compound, space group, system, method, mean atomic volume [Å³ per atom]
Al5NAs4, No. 44, -, PET-OMat-S (machine-learned potential), 20.2
Ti4Ta4SiGe3, Amm2, -1.2% biaxial strain in the (100) plane, HSE03, 16.5
In2NiPd, No. 123, -, PET-OMat-S (machine-learned potential), 16.8
ZnAgGaSe2S, P1, -, DFT-HSE06, 23.3
Co3NiGeSi3, No. 146, -, DFT-PBEsol, 11.0
VCu, P4/mmm, -, optB86b-vdW, 12.3
Ga4InAgS4Se4, No. 111, -, DFT (LDA), 22.9
ZnPt4, No. 87, -, MS-PBEl, 14.6
GaY2Si, No. 6, -, DFT (LDA), 21.4
In2AuTi, No. 123, -, DFT-HSE06, 19.1
CuAu-ordered GaInP2, -, 1/1 SL, AM05, 22.7
ZnPb2S3, No. 71, -, DFT-PBEsol, 22.3
RhCoTa10, No. 139, -, DFT-r2SCAN, 17.0
CsBiIn2Br6, R3, -, PET-OMat-S (machine-learned potential), 43.9
PtNb2, No. 140, external pressure of 12 GPa, r2SCAN+SOC, 16.9
Cd2Be2STe3, No. 25, -, HISS, 25.7
SnSi7, No. 8, -, GFN1-xTB (tight binding), 22.9
Cu2AgPt, No. 225, -, TM, 13.5
Co3GeAl2, No. 123, -, DFT-HSE06, 11.6
InCu4Ca, No. 216, -1.5% [001] uniaxial strain, HSE03, 16.1
Sn2GeSi, No. 42, -, PET-MAD-S 1.6 (machine-learned potential), 29.5
MgCN2, No. 166, -, DFT-PBEsol, 10.8
TaNb2Mn3Co3Ga3, Imm2, -, SG4, 12.7
ZrHfS4, No. 10, -1% [010] uniaxial strain, SevenNet-0+D3(BJ) (machine-learned potential), 21.5